formula  symmetry  case  functional  remark  result
HfZrSe2Te2  Cm  2D form, 2L  PBE+D3(BJ)  -  mean distance to the nearest neighbour 2.735 Å; height between the outermost atoms 9.778 Å; mean spacing of the layers 6.376 Å
Ag2CoSn(110)  F-43m  t_film = 9.0 Å  PBEsol  -  work function 4.57 eV
ZrNbSn4S6Se6  P3m1  -  PBEsol  -  density of states within about 0.4 eV of the Fermi level 0.166 states/eV per atom
Li2MnCoAs2(001)  P-4m2  t_film = 12.4 Å  LDA  doubtful: it includes the strain energy of another functional's geometry  surface energy 0.44 J/m²
La2PbSnO6  R-3  neutral La vacancy, 30-atom cell  AM05  doubtful  net spin moment of the cell 0.118 μB; largest spin moment on one atom 0.024 μB
Li4SiGe3O10  P1  -  WC  doubtful: it includes the strain energy of another functional's geometry  energy of mixing from Li2Si2O5 and Li2Ge2O5 in the Ccc2 structure 4.263 meV/atom
H2Al2SO3  -  point defect V_{O} (q = 0) (site 3 of 3) in a sheet, 32 atoms/cell  r2SCAN  -  calculated widest gap near the Fermi level 2.575 eV; calculated gap between filled and empty levels 2.575 eV
PtAl  -  film, in (110) orientation,, approximately 13 Å thick  PBE+rVV10L  -  calculated band gap 0.00 eV